Compound & Symmetry & Theory & Result \\
\hline
TiV2Sn & P42/mmc & r²SCAN & mean Ti Bader volume 12.5 Å3; mean V Bader volume 14.6 Å3; mean Sn Bader volume 25.4 Å3 \\
CaSb₂F₁₂ & C2, no. 5 & r2SCAN+rVV10 & mean Ca Bader volume 12.0 Å3; mean Sb Bader volume 8.3 Å3; mean F Bader volume 15.1 Å3 \\
CH₆CdCl₃N₃ & Pnma, no. 62 & r2SCAN+rVV10 & mean Cd Bader volume 15.6 Å3; mean C Bader volume 4.5 Å3; mean N Bader volume 18.2 Å3; mean H Bader volume 3.2 Å3; mean Cl Bader volume 32.2 Å3 \\
Ni₄Cu₂Zn₃ & C2/m, no. 12 & r²SCAN & mean Ni Bader volume 11.7 Å3; mean Cu Bader volume 11.4 Å3; mean Zn Bader volume 11.1 Å3 \\
Sc₃RuAl₂ & P4/mmm, no. 123 & r²SCAN & mean Sc Bader volume 11.5 Å3; mean Ru Bader volume 25.2 Å3; mean Al Bader volume 25.0 Å3 \\
LaAl₃ & Cmcm, no. 63 & r²SCAN & mean La Bader volume 24.4 Å3; mean Al Bader volume 21.1 Å3 \\
Ba4Rh2In3 & C2/m & r²SCAN & mean Ba Bader volume 35.4 Å3; mean Rh Bader volume 27.9 Å3; mean In Bader volume 34.2 Å3 \\
VCr₄Al & F-43m, no. 216 & r²SCAN & mean V Bader volume 11.2 Å3; mean Cr Bader volume 13.5 Å3; mean Al Bader volume 9.0 Å3 \\
Ni₂Rh₃Ir₂ & P-1, no. 2 & r²SCAN & mean Ni Bader volume 10.2 Å3; mean Rh Bader volume 13.6 Å3; mean Ir Bader volume 15.2 Å3 \\
Ca3Ag3P & Cmcm & r²SCAN & mean Ca Bader volume 15.3 Å3; mean Ag Bader volume 27.8 Å3; mean P Bader volume 42.1 Å3 \\
ScNiGe₂ & R-3m, no. 166 & r²SCAN & mean Sc Bader volume 11.5 Å3; mean Ni Bader volume 13.7 Å3; mean Ge Bader volume 19.6 Å3 \\
PuBrCl₂ & Cc, no. 9 & r2SCAN+U & mean Pu Bader volume 21.0 Å3; mean Br Bader volume 41.5 Å3; mean Cl Bader volume 35.9 Å3 \\
Nb₆PdAu & Pm-3, no. 200 & r²SCAN & mean Nb Bader volume 16.2 Å3; mean Pd Bader volume 20.5 Å3; mean Au Bader volume 22.7 Å3 \\
Pd₄SnSb₃ & Imm2, no. 44 & r²SCAN & mean Pd Bader volume 18.7 Å3; mean Sn Bader volume 20.6 Å3; mean Sb Bader volume 22.7 Å3 \\
Na5P3O10 & C2/c & r²SCAN & mean Na Bader volume 8.7 Å3; mean P Bader volume 2.9 Å3; mean O Bader volume 17.7 Å3 \\
La₂Cu₃AuGe₄ & P-4m2, no. 115 & r²SCAN & mean La Bader volume 21.6 Å3; mean Cu Bader volume 14.9 Å3; mean Au Bader volume 22.6 Å3; mean Ge Bader volume 19.4 Å3 \\
Mg₆PtSn₂ & Immm, no. 71 & r²SCAN & mean Mg Bader volume 8.0 Å3; mean Pt Bader volume 53.8 Å3; mean Sn Bader volume 57.1 Å3 \\
Y₂PdSn & P2₁/m, no. 11 & r²SCAN & mean Y Bader volume 17.2 Å3; mean Pd Bader volume 30.6 Å3; mean Sn Bader volume 36.3 Å3 \\
Ti2CuZn & Fm-3m & r²SCAN & mean Ti Bader volume 11.6 Å3; mean Cu Bader volume 18.1 Å3; mean Zn Bader volume 18.4 Å3 \\
Mo₂RuB₂ & Pnnm, no. 58 & r²SCAN & mean Mo Bader volume 12.3 Å3; mean Ru Bader volume 14.9 Å3; mean B Bader volume 7.7 Å3 \\
Mg₂Ag₂Zn₁₅ & R-3m, no. 166 & r²SCAN & mean Mg Bader volume 7.2 Å3; mean Ag Bader volume 20.0 Å3; mean Zn Bader volume 16.0 Å3 \\
ZrAgGaAl & Pmmm, no. 47 & r²SCAN & mean Zr Bader volume 15.2 Å3; mean Ag Bader volume 20.8 Å3; mean Ga Bader volume 18.9 Å3; mean Al Bader volume 15.2 Å3 \\
CuCoF5 & Immm & r2SCAN+U & mean Cu Bader volume 8.7 Å3; mean Co Bader volume 8.6 Å3; mean F Bader volume 14.7 Å3 \\
Na₄ScPa₃Se₈ & R-3m, no. 166 & r2SCAN+rVV10 & mean Na Bader volume 9.3 Å3; mean Sc Bader volume 11.5 Å3; mean Pa Bader volume 22.4 Å3; mean Se Bader volume 35.2 Å3 \\